{"compound": "La14YAl", "space_group": "P4/mmm", "method": "r²SCAN", "cell length a [Å]": 7.356, "cell parameter along the c axis [Å]": 10.34}
{"compound": "ordered La2AsTe0.5S0.5", "space_group": "No. 74", "method": "r²SCAN", "cell length a [Å]": 8.735, "lattice parameter b [Å]": 8.820, "cell parameter along the c axis [Å]": 12.41}
{"compound": "CdHg2Se3", "space_group": "Cc", "system": "Ga substituting for Hg (site 2 of 2), 1 in 12", "method": "r²SCAN", "cell length a [Å]": 7.536, "lattice parameter b [Å]": 13.06, "cell parameter along the c axis [Å]": 7.553, "mean dopant–neighbour distance over the 4 closest atoms [Å]": 2.456, "lattice volume change on a per-atom basis [%]": -0.366}
{"compound": "Ti2Co3Ni4Al5", "space_group": "P4mm", "system": "Ir substituting for Co (site 2 of 3), 16.7% Ir", "method": "r²SCAN", "cell length a [Å]": 2.840, "cell parameter along the c axis [Å]": 21.13, "mean dopant–neighbour distance over the 8 closest atoms [Å]": 2.520, "lattice volume change on a per-atom basis [%]": 1.649}
{"compound": "SrScP", "space_group": "No. 129", "system": "S_P defect, 1 in every 8 substituted", "method": "r²SCAN", "cell length a [Å]": 4.172, "cell parameter along the c axis [Å]": 9.814, "mean dopant–neighbour distance over the 4 closest atoms [Å]": 2.672, "lattice volume change on a per-atom basis [%]": -0.323}
{"compound": "AgIn5S4Se4", "space_group": "No. 111", "method": "r²SCAN", "cell length a [Å]": 5.748, "cell parameter along the c axis [Å]": 11.69}
{"compound": "WPt3", "space_group": "P63/mmc", "system": "Ta substituting for W, 1 in 6", "method": "r²SCAN", "cell length a [Å]": 5.527, "cell parameter along the c axis [Å]": 4.636, "mean dopant–neighbour distance over the 12 closest atoms [Å]": 2.786, "lattice volume change on a per-atom basis [%]": 0.359}
{"compound": "BaO8Cl2", "space_group": "No. 70", "system": "N_O defect (2-fold site), 1 in every 32 substituted", "method": "r²SCAN", "cell length a [Å]": 7.290, "lattice parameter b [Å]": 11.73, "cell parameter along the c axis [Å]": 14.41, "mean distance between the dopant and the closest atom [Å]": 1.495, "lattice volume change on a per-atom basis [%]": 0.490}
{"compound": "Na2PbMnBr6", "space_group": "No. 146", "system": "S_Br defect (site 1 of 2), 1 in every 18 substituted", "method": "HSE06", "cell length a [Å]": 7.362, "cell parameter along the c axis [Å]": 19.72, "mean dopant–neighbour distance over the 4 closest atoms [Å]": 2.741, "lattice volume change on a per-atom basis [%]": -1.229}
{"compound": "Gd2SiO5", "space_group": "P21/c", "system": "As substituting for Si, 1 in 4", "method": "PBEsol", "cell length a [Å]": 9.210, "lattice parameter b [Å]": 6.957, "cell parameter along the c axis [Å]": 6.734, "mean dopant–neighbour distance over the 4 closest atoms [Å]": 1.814, "lattice volume change on a per-atom basis [%]": 1.766}
{"compound": "Sr2Pd", "space_group": "No. 139", "system": "Li_Pd defect, 1 in every 9 substituted", "method": "r²SCAN", "cell length a [Å]": 3.824, "cell parameter along the c axis [Å]": 14.47, "mean dopant–neighbour distance over the 8 closest atoms [Å]": 3.383, "lattice volume change on a per-atom basis [%]": 1.803}
{"compound": "La2Au2Ga", "space_group": "No. 127", "method": "r²SCAN", "cell length a [Å]": 8.043, "cell parameter along the c axis [Å]": 3.992}